Computed values

triclinic Tl16Hg7NbTe16 (P1) by r2SCAN+rVV10 → formation energy -0.25 eV atom⁻¹